Calculated properties

Task: estimate the LMBJ result for the sodium indium gallium sulfide Na2InGaS4 (space group Amm2).
Answer: calculated band gap 3.4 eV

Task: estimate the HSE06 result for the magnesium zinc cadmium selenide Mg4Zn3CdSe8 (space group C2) (+1.5% uniaxial strain along [001]).
Answer: calculated band gap 2.8 eV

Q: What does PBEsol give for the chromium hafnium niobium nitride CrHf2NbN4 (space group C2/m)?
A: The calculated band gap is 0.0 eV.

Task: estimate the HSE06 result for Ti3MoC3N (space group R3m) (-2.25% biaxial strain in the (10-10) plane, other dimensions held).
Answer: calculated band gap 0.0 eV

Q: What does LDA give for intermetallic Cu2NiSn (space group P4/mmm)?
A: The calculated band gap is 0.0 eV.

Task: estimate the PBEsol result for Cs2H2Te (space group C2/c) (-1% biaxial strain in the (010) plane).
Answer: calculated band gap 2.6 eV

Q: What does vdW-DF2 give for intermetallic MgZrNi2 (space group Fm-3m)?
A: The calculated band gap is 0.0 eV.

Task: estimate the GLLB-SC result for intermetallic NaSrHgBi (space group F-43m).
Answer: calculated band gap 1.1 eV

Task: estimate the HSE06 result for PbO2 (space group Pnma) (+1.5% biaxial strain in the (010) plane, other dimensions held) (remark: doubtful).
Answer: calculated band gap 0.4 eV
As measured, unstrained PbO2 (β, P42/mnm) has an optical gap of 1.7 eV.

Q: What does LDA give for Hf4MgC2As (space group P-6m2) (+1.6% uniaxial strain along [0001], other dimensions held)?
A: The calculated band gap is 0.0 eV.

Q: What does PBEsol give for silver metavanadate (space group C2/m)?
A: The calculated band gap is 1.4 eV.

Q: What does HSE06 give for Ta3WSe6 (space group R3)?
A: The calculated band gap is 0.0 eV.

Task: estimate the HSE12s result for intermetallic Ni2Co3Pd2 (space group C2/m).
Answer: calculated band gap 0.0 eV

Task: estimate the r2SCAN-L result for the tantalum boride Ta3B2 (space group P4/mbm) (+1.5% uniaxial strain along [100]).
Answer: calculated band gap 0.0 eV

Q: What does evGW0@r2SCAN give for cubic lead zirconate (space group Pm-3m)?
A: The calculated band gap is 2.8 eV.

Task: estimate the evGW0@r2SCAN result for MnO6SeSr (space group P312) (on the lattice of SrMnSO6).
Answer: calculated band gap 3.7 eV